Within GFN1-xTB (tight binding), Ge5C (P-62m, no. 189) is found to have a mean atomic volume of 20 Å³/atom.

Within optB88-vdW, Co8SiGe3 (P-6m2, no. 187) (remark: doubtful: it includes the strain energy of another functional's geometry) is found to have an enthalpy of formation of -0.1 eV atom⁻¹.

perovskite TiEuO3 (Pm-3m, no. 221) was studied in DFT (PBE), where its largest single-site spin moment (m_max) equals 6.868 μB.

GaLaO3 (I4/mcm, no. 140) (constrained to the LaAlO3 lattice) was studied in hybrid DFT (HSE06), where its calculated band gap equals 5.0 eV. Experimentally, unstrained GaLaO3 (orthorhombic perovskite, Pnma) has a band gap of 4.4 eV.